Calculated properties

crystal; symmetry; theory; clamped-ion permittivity ε_∞ computed with the r2SCAN functional
AgK2P; #63; r²SCAN; 5.96
AgNbO5Si; #9; r²SCAN; 4.25
K3V(O2)4 (potassium tetraperoxovanadate); #121; r²SCAN; 2.80
GaSeI; Pmn21; r²SCAN; 5.88